Simulation summary

Task: estimate the DFT (r2SCAN) result for intermetallic SrIr₂Sn₂ (I4/mmm, No. 139).
Answer: ε1 at 633 nm 0.23 and imaginary part of the relative permittivity at 633 nm 15

Task: estimate the DFT (r2SCAN) result for intermetallic Pd₃In₇ (Im3̄m, No. 229).
Answer: ε1 at 633 nm -12 and imaginary part of the relative permittivity at 633 nm 30

Q: What does DFT (r2SCAN) give for the zirconium cobalt silicide Zr₄Co₄Si₇ (I4/mmm, No. 139)?
A: The ε1 at 633 nm is 4.9 and the imaginary part of the relative permittivity at 633 nm is 16.

Task: estimate the DFT (r2SCAN) result for the magnesium hafnium boride MgHfB₄ (P6/mmm, No. 191).
Answer: ε1 at 633 nm 2.6 and imaginary part of the relative permittivity at 633 nm 11

Task: estimate the DFT (r2SCAN) result for ordered Ba₀.₅Ca₀.₅Pd₄B (P6/mmm, No. 191).
Answer: ε1 at 633 nm 1.7 and imaginary part of the relative permittivity at 633 nm 17

Q: What does DFT (r2SCAN) give for the gold tin antimonide Au₄SnSb (C2/m, No. 12)?
A: The ε1 at 633 nm is -24 and the imaginary part of the relative permittivity at 633 nm is 20.

Task: estimate the DFT (r2SCAN) result for Ta5GaGe2 (I4/mcm).
Answer: ε1 at 633 nm 7.2 and imaginary part of the relative permittivity at 633 nm 23

Task: estimate the DFT (r2SCAN) result for intermetallic Ta₂ReBe₂ (P4/mbm, No. 127).
Answer: ε1 at 633 nm 8.5 and imaginary part of the relative permittivity at 633 nm 25

Task: estimate the DFT (r2SCAN) result for the strontium aluminum silicide SrAlSi (P6₃/mmc, No. 194).
Answer: ε1 at 633 nm 8.8 and imaginary part of the relative permittivity at 633 nm 5.1

Task: estimate the DFT (r2SCAN) result for YMg3Pd4 (P4/mmm).
Answer: ε1 at 633 nm -8.2 and imaginary part of the relative permittivity at 633 nm 9.6

Q: What does DFT (r2SCAN) give for Sr3In3Sn2 (Cmcm)?
A: The ε1 at 633 nm is 5.9 and the imaginary part of the relative permittivity at 633 nm is 26.

Q: What does DFT (r2SCAN) give for the titanium niobium nitride Ti₂NbN (R3̄m, No. 166)?
A: The ε1 at 633 nm is 2.4 and the imaginary part of the relative permittivity at 633 nm is 20.

Q: What does DFT (r2SCAN) give for the niobium phosphide Nb₂P (Pnma, No. 62)?
A: The ε1 at 633 nm is -0.01 and the imaginary part of the relative permittivity at 633 nm is 22.

Task: estimate the DFT (r2SCAN) result for intermetallic LaNb₂Al₄ (I4/mmm, No. 139).
Answer: ε1 at 633 nm 4.2 and imaginary part of the relative permittivity at 633 nm 17

Task: estimate the DFT (r2SCAN) result for Mg8IrAu2 (C2/m).
Answer: ε1 at 633 nm -8.9 and imaginary part of the relative permittivity at 633 nm 13

Q: What does DFT (r2SCAN) give for the titanium copper antimonide Ti₂CuSb₃ (P4̄m2, No. 115)?
A: The ε1 at 633 nm is 9.1 and the imaginary part of the relative permittivity at 633 nm is 18.